Computed values

[RPBE] Al diffusion along the coincidence interface of Cu(111) with Al-terminated α-Al2O3(0001), matched at 13:4 surface cells, rotated by 13.9°, Al2O3 strained by -4.2% and -4.2% (remark: the same calculation in r2SCAN missed its lab check; an idealized interface; the cell's two interfaces act on each other across the thin layer): barrier to aluminum migration by an interstitial or interstitialcy mechanism along [1̄01] = 1.37 eV, barrier to aluminum migration by an interstitial or interstitialcy mechanism along [12̄1] = 1.37 eV